First-principles data

At the r2SCAN+SOC level, the (100) surface of Nb2WSi2 (niobium tungsten silicide) (P4/mbm) (6.6 Å film) shows a surface energy of 2.51 J/m2.
At the GGA-PBEsol level, the (100) surface of Y2Pt2Bi intermetallic (P4/mbm) (3.9 Å film) shows a surface energy of 1.35 J/m2.
According to GGA-PBEsol, the (100) surface of La4Sn2O (I4/mmm) (7.2 Å film) has a surface energy of 0.96 J/m2.
According to optB88-vdW, the (110) surface of Au4Ag3Al intermetallic (P4/mmm) (10.5 Å film) (remark: doubtful: it includes the strain energy of another functional's geometry) has a surface energy of 1.02 J/m2.
According to PET-OMAD-S (machine-learned potential), a Sn2Pb2S3Te(100) slab (P-1) (13.8 Å film) (remark: doubtful: the cells may differ in a second way, such as a distortion that only some of them made, so their differences needn't come from the stated change) has a surface energy of 0.42 J/m2.
According to r2SCAN+SOC, the (110) surface of IrPdSi2 (P21/m) (8.8 Å film) (remark: doubtful: it includes the strain energy of another functional's geometry) has a surface energy of 1.97 J/m2.
According to GGA-PBEsol, a CsAsH2(010) slab (Cm) (11.9 Å film) has a surface energy of 0.16 J/m2.
According to r2SCAN+rVV10, an InSbSnS(11-20) slab (R3m) (7.1 Å film) has a surface energy of 0.38 J/m2.
According to r²SCAN, the (11-20) surface of Ta2WMoP4 (tantalum tungsten molybdenum phosphide) (P-6m2) (4.9 Å film) has a surface energy of 2.28 J/m2.
At the HSEsol level, the (100) surface of SrIrSi (strontium iridium silicide) (P4/nmm) (6.1 Å film) (remark: doubtful: it includes the strain energy of another functional's geometry) shows a surface energy of 1.26 J/m2.
At the GGA-PBEsol level, a monoclinic wolframite-type WCuO4(010) slab (P2/c) (11.0 Å film) (remark: not the ground state) shows a surface energy of 0.89 J/m2.
At the HISS level, the (010) surface of Sc7Rh2Se2 (scandium rhodium selenide) (Imm2) (21.0 Å film) (remark: doubtful: it includes the strain energy of another functional's geometry) shows a surface energy of 1.88 J/m2.
At the r²SCAN level, the (11-20) surface of RuCo5Ni intermetallic (R3m) (3.8 Å film) shows a surface energy of 2.54 J/m2.
At the GGA-PBEsol level, the (100) surface of LaCuRhGe2 (I-4m2) (6.3 Å film) shows a surface energy of 1.38 J/m2.
At the r2SCAN+SOC level, a GeSi3C3Sn(010) slab (Amm2) (10.3 Å film) shows a surface energy of 1.56 J/m2.
At the GGA-PBEsol level, the (100) surface of Mg2CdZn2S5 (I-4m2) (3.9 Å film) shows a surface energy of 0.46 J/m2.
At the MACE-MPA-0 (machine-learned potential) level, the (110) surface of Ta4Rh intermetallic (I4/m) (15.1 Å film) shows a surface energy of 2.88 J/m2.
According to PBEsol+SOC, the (110) surface of Hf2MnRh intermetallic (P4/mmm) (4.5 Å film) has a surface energy of 2.15 J/m2.
According to r2SCAN+rVV10, the (010) surface of Pt6Ni5Si (platinum nickel silicide) (Cmmm) (5.8 Å film) has a surface energy of 2.62 J/m2.
At the vdW-DF-cx level, the (110) surface of LiMoOsAl intermetallic (F-43m) (10.6 Å film) (remark: doubtful: it includes the strain energy of another functional's geometry) shows a surface energy of 2.69 J/m2.
According to r²SCAN, the (110) surface of HfPd2Cu intermetallic (P4/mmm) (9.4 Å film) has a surface energy of 1.52 J/m2.
According to GGA-PBEsol, the (11-20) surface of AuCuGa2O4 (gold copper gallium oxide) (P-6m2) (6.0 Å film) has a surface energy of 1.01 J/m2.
At the BEEF-vdW level, the (101) surface of BaScAs (barium scandium arsenide) (P4/nmm) (11.9 Å film) (remark: doubtful: it includes the strain energy of another functional's geometry) shows a surface energy of 0.79 J/m2.
According to SevenNet-l3i5 (machine-learned potential), the (001) surface of NbNiAs (niobium nickel arsenide) (Pnma) (3.6 Å film) has a surface energy of 1.29 J/m2.